crystal  space group  case  theory  result
CaZrP2(11-20) surface  #160  d_slab = 9.4 Å  DFT-PBEsol  density of states N(E) averaged over approximately EF ± 0.2 eV 0.262 states/eV per atom
VPd2Au2(110) surface  #139  d_slab = 5.9 Å  DFT-r2SCAN  density of states N(E) averaged over approximately EF ± 0.2 eV 0.841 states/eV per atom
Rh4NiZn  #12  -  r²SCAN+rVV10  density of states N(E) averaged over approximately EF ± 0.2 eV 1.358 states/eV per atom
Zr8Cu(100) surface  #139  d_slab = 18.9 Å  r²SCAN+SOC  density of states N(E) averaged over approximately EF ± 0.2 eV 1.173 states/eV per atom
TiNiGa(10-10) surface  #189  d_slab = 17.4 Å  DFT-r2SCAN  density of states N(E) averaged over approximately EF ± 0.2 eV 0.635 states/eV per atom
WPt3  Pmmn  (100) surface, 9.1 Å film  DFT-r2SCAN  density of states N(E) averaged over approximately EF ± 0.2 eV 0.724 states/eV per atom
BaNiGa3  #107  -  DFT-PBEsol  density of states N(E) averaged over approximately EF ± 0.2 eV 0.600 states/eV per atom; G_VRH 30.96 GPa; isotropic Young's modulus in the Voigt–Reuss–Hill (VRH) scheme 80.47 GPa; elastic modulus C11 107.9 GPa; elastic modulus C12 30.21 GPa; elastic modulus C13 56.69 GPa
NiSeS(001) surface  #198  d_slab = 11.3 Å  DFT-PBEsol  density of states N(E) averaged over approximately EF ± 0.2 eV 0.642 states/eV per atom